Computed values

compound; space group; case; theory; electronic DOS in a window of about ±0.2 eV centered on the Fermi energy [states/eV per atom]
(001) WP4 surface; C2/c; 8.1 Å thin film; r2SCAN+SOC; 0.401